InGaAl4P6 (space group P3m1), -3% biaxial strain in the (0001) plane, other dimensions held
functional: revPBE0
calculated minimum direct band gap: 3.398 eV

Cd5STe4 (space group I-4), +1.12% shear strain between [001] and [110]
functional: HSE06
calculated minimum direct band gap: 1.512 eV
energy difference ΔE with respect to the unstrained lattice: 0.280 meV atom⁻¹
stress in shear: 0.242 GPa

Si5Sn (space group Imm2), -1.5% [001] uniaxial strain
functional: HSE06
calculated minimum direct band gap: 1.104 eV

Lu3O8Y (space group Cm)
functional: HSE06
calculated minimum direct band gap: 5.938 eV

KNa2VO4 (space group I-42m), at 5 GPa
functional: r2SCAN+D3(BJ)
calculated minimum direct band gap: 4.346 eV

AcCsSeTe (space group R3m), -2.4% [0001] uniaxial strain
functional: HSE06
calculated minimum direct band gap: 3.080 eV
energy difference ΔE with respect to the unstrained lattice: 2.659 meV atom⁻¹
uniaxial tensile stress (negative in compression): -0.825 GPa

Cd2MgTe4Zn (space group R3m)
functional: PBEsol
calculated minimum direct band gap: 0.878 eV

RbAu3Si (space group R3m), +1.5% biaxial strain in the (11-20) plane
functional: HSE06
calculated minimum direct band gap: 0.313 eV
energy difference ΔE with respect to the unstrained lattice: 2.937 meV atom⁻¹
mean in-plane stress σ_∥ (positive = tensile): 1.302 GPa

C2HgN2S2 (space group P21/c)
functional: HSE06+D3(BJ)
calculated minimum direct band gap: 3.746 eV

beta-Ga2O3 (space group C2/m)
functional: HSE06
calculated minimum direct band gap: 4.132 eV
experimental value: smallest direct gap 4.9 eV (β, ARPES)

ClInS2Sr (space group C2/m)
functional: GW (G0W0@r2SCAN)
calculated minimum direct band gap: 3.408 eV

Sr3Sc2Cu2O5Te2 (space group I4/mmm)
functional: DD-PBE0
calculated minimum direct band gap: 2.978 eV

Cd4Mg2S7Zn (space group R3m), at the lattice parameters of Mg2Cd4ZnSe7
functional: HSE12s
calculated minimum direct band gap: 2.226 eV

ScInN2 (space group R-3m), +1.6% biaxial strain in the (0001) plane
functional: HSE06
calculated minimum direct band gap: 3.336 eV

BrI2K (space group P63/mmc)
functional: GW (G0W0@r2SCAN)
calculated minimum direct band gap: 4.041 eV

BN2Sc (space group R3m)
functional: HSE06
calculated minimum direct band gap: 3.303 eV

F6LiTa (space group Fm-3m), at the lattice parameters of LiVF6
functional: LDA
calculated minimum direct band gap: 6.419 eV

AlB2GaN4 (space group R3m), -0.5% (0001) biaxial strain
functional: rev-vdW-DF2
calculated minimum direct band gap: 3.612 eV

bromellite (BeO), -1% (10-10) biaxial strain
functional: PBEsol+D3
calculated minimum direct band gap: 7.642 eV
experimental value: unstrained BeO (P63mc): band gap 10.6 eV

O8SiSr6 (space group Fm-3m)
functional: HSE06
calculated minimum direct band gap: 3.202 eV

GeSi2C3 (space group P3m1), on the lattice of TiSi2C3
functional: PBEsol
calculated minimum direct band gap: 2.950 eV

Bi2In2OS5 (space group P1), (010)-plane biaxial strain: -2.25%, cell clamped out of plane
functional: r2SCAN+SOC
calculated minimum direct band gap: 1.610 eV

AlInPSb (space group Pmc21)
functional: MS1
calculated minimum direct band gap: 0.844 eV

CaCl6MgTl2 (space group R-3)
functional: DSH
calculated minimum direct band gap: 6.767 eV

Cd3MgSeTe3 (space group Pm), at the lattice parameters of MgCd3STe3
functional: HSE06
calculated minimum direct band gap: 1.573 eV

Rb2AuCuTe2 (space group P-6m2)
functional: PBE0-1/3
calculated minimum direct band gap: 1.552 eV

SrCa2SSe2 (space group Immm), -1.2% biaxial strain in the (001) plane
functional: r2SCAN
calculated minimum direct band gap: 3.081 eV

alpha-NaFeO2-type HfN2Sr (space group R-3m)
functional: evGW0@r2SCAN
calculated minimum direct band gap: 1.572 eV

Cs3TeO4F (space group P-43m), +3% biaxial strain in the (111) plane, other dimensions held
functional: HSEsol+SOC
calculated minimum direct band gap: 4.902 eV

S4SeZn5 (space group I-4)
functional: BLYP
calculated minimum direct band gap: 1.964 eV

AgAlHg2S4 (space group I-42m)
functional: PBEsol
calculated minimum direct band gap: 0.489 eV

Cd5SSeTe3 (space group R3m)
functional: mTASK
calculated minimum direct band gap: 1.579 eV